- Ce3Ag4Sn4 (Immm, #71): r2SCAN mass density 8.07 g/cm^3, energy relative to competing phases -30 meV/atom, cohesive energy of the solid 3.89 eV/atom, total DOS at the Fermi energy 0.32 per eV per atom
- Cd4TeSe3 (Pmm2, #25), (100) face: r2SCAN surface energy γ 0.33 J/m^2
- ThB12 (Fm-3m, #225): r2SCAN atomic volume 8.4 Å³ per atom
- Ruddlesden–Popper KLaTiO4, (001) face: r2SCAN+rVV10 semilocal EA 1.15 eV, depth of the valence band maximum below the vacuum level in semilocal DFT 4.07 eV
- CdZn2Te3 (Imm2, #44), elements: metals: r2SCAN energy cost of the most favourable interchange of two atoms of different species 0.06 eV
- Ca3Nb4O12F2 (R-3m): r2SCAN shear modulus 90 GPa, E 221 GPa
- AgC3O5N5 (P21/c): r2SCAN atomic volume 12.8 Å³ per atom
- Ta2Ni3Ru3 (Pmmm, #47): r2SCAN shear modulus 129 GPa, E 332 GPa